Computed values

[RPBE at r2SCAN's lattice] Si, C–Ge defect pair (C(i)–Ge(Si)), charge +1, Cs symmetry, local vibrational mode: the highest of 2: harmonic wavenumber for a supercell of 64 lattice sites with single-k-point sampling = 883 cm^-1
[PBEsol at r2SCAN's lattice] α-quartz SiO2 [No. 154], K–C defect pair (K(i)–C(Si)), charge 0, C1 symmetry, local vibrational mode: the 2nd highest of 3, in a phonon gap (remark: its lab check passed, but had no case like this): ν_harm = 1029 cm^-1